DFT results

barytocalcite BaCaC2O6 by GGA-PBEsol => ΔE_f -2.36 eV per atom
Sr3GaSb3 in P21/c by GGA-PBEsol => ΔE_f -0.89 eV per atom
rhombohedral La2SbSe in R-3m by r2SCAN meta-GGA => ΔE_f -1.90 eV per atom
cubic MnFeAl2 in Fm-3m by DFT-LDA (remark: doubtful: it includes the strain energy of another functional's geometry) => ΔE_f -0.28 eV per atom
monoclinic Cd2Ge2PAs3 in C2 by rSCAN => ΔE_f -0.15 eV per atom
tetragonal CaCo2BP in I4mm by SevenNet-l3i5 (machine-learned potential) => ΔE_f -0.66 eV per atom
tetragonal FePt4Pd in P4/mmm by r2SCAN meta-GGA (remark: doubtful: it includes the strain energy of another functional's geometry) => ΔE_f -0.15 eV per atom
CsInF3 in R-3 by GGA-PBEsol => ΔE_f -2.48 eV per atom
Li3CuCl4 in R3m by GGA-PBEsol => ΔE_f -1.50 eV per atom
orthorhombic SrAgZn2In in Imm2 by r2SCAN+SOC (remark: doubtful: it includes the strain energy of another functional's geometry) => ΔE_f -0.27 eV per atom
BaAuIn2Ge in I4mm by r2SCAN+SOC => ΔE_f -0.61 eV per atom
monoclinic Sc3As2Se in C2/c by HSE06 hybrid DFT (remark: doubtful: it includes the strain energy of another functional's geometry) => ΔE_f -1.72 eV per atom
UOS in P4/nmm by MACE-MPA-0 (machine-learned potential) => ΔE_f -2.47 eV per atom
MnCu4In in P63mc by optPBE-vdW (remark: doubtful: it includes the strain energy of another functional's geometry) => ΔE_f 0.10 eV per atom
cubic MgZnSc4Se8 in F-43m by r2SCAN meta-GGA => ΔE_f -1.74 eV per atom
hexagonal Al3AsSb2 in P63mc by HSE06 hybrid DFT => ΔE_f -0.36 eV per atom